Simulation summary

LAK on r2SCAN+rVV10 geometries gives γ-InSe (R3m) with As on 3.12% of the Se sites (5.3×10²⁰ cm⁻³) (bulk layered crystal, periodic array of neutral dopants, site beside 3 In (in its layer's lower half, along z), at the undoped r2SCAN+rVV10 lattice, site symmetry 3m, no spin-orbit coupling) (remark: the same calculation in HSE06 missed its lab check; another form is close in energy, and other methods may prefer it) a calculated change in the band gap on doping (between the host-like band edges) of -0.091 eV.
HSE06 on r2SCAN geometries predicts that silicon-doped GaP (F-43m) with a dopant concentration of 7.7×10²⁰ atoms/cm³ (3.12% of the phosphorus replaced) (periodic array of neutral dopants, at the undoped r2SCAN lattice, no spin-orbit coupling) (remark: this method missed its lab check) has a calculated change in the band gap on doping (between the host-like band edges) of -0.152 eV.
LAK on r2SCAN geometries gives GaN (P63mc) with Ti on 2.78% of the Ga sites (1.2×10²¹ cm⁻³) (periodic array of neutral dopants, at the undoped r2SCAN lattice, site symmetry m, no spin-orbit coupling) (remark: the same calculation in HSE06 missed its lab check; another form is close in energy, and other methods may prefer it; dopant states pin the Fermi level, so the carrier count is an estimate) a calculated change in the band gap on doping (between the host-like band edges) of 0.111 eV.
TASK on r2SCAN+rVV10 geometries gives 2H-MoS₂:W (P63/mmc, [W] = 7.7×10²⁰ cm⁻³, 4.17% of Mo sites) (bulk layered crystal, periodic array of neutral dopants, at the undoped r2SCAN+rVV10 lattice, no spin-orbit coupling) (remark: the same calculation in HSE06 missed its lab check; other states lie between the host-like edges; the band edge that is followed isn't the host's outermost in this method) a calculated change in the band gap on doping (between the host-like band edges) of 0.009 eV.
TASK on r2SCAN+rVV10 geometries predicts that HfS2 (P-3m1) with Re on 4.17% of the Hf sites (6.2×10²⁰ cm⁻³) (bulk layered crystal, periodic array of neutral dopants, at the undoped r2SCAN+rVV10 lattice, no spin-orbit coupling) (remark: not checked against measurements; other states lie between the host-like edges) has a calculated change in the band gap on doping (between the host-like band edges) of -0.042 eV.
r2SCAN gives BP (F-43m) with Si on 1.56% of the P sites (6.7×10²⁰ cm⁻³) (periodic array of neutral dopants, at the undoped r2SCAN lattice, no spin-orbit coupling) (remark: the same calculation in HSE06 missed its lab check) a calculated change in the band gap on doping (between the host-like band edges) of -0.071 eV.
r2SCAN gives S-doped BAs (F-43m, 6.25% of As sites substituted, 2.3×10²¹ cm⁻³) (periodic array of neutral dopants, at the undoped r2SCAN lattice, no spin-orbit coupling) (remark: the same calculation in HSE06 missed its lab check) a calculated change in the band gap on doping (between the host-like band edges) of 0.003 eV.
r2SCAN gives 3C-SiC (F-43m) at a substitutional B doping level of 7.6×10²⁰/cm³ (1.56% of Si sites) (periodic array of neutral dopants, at the undoped r2SCAN lattice, no spin-orbit coupling) (remark: the same calculation in HSE06 missed its lab check) a calculated change in the band gap on doping (between the host-like band edges) of -0.033 eV.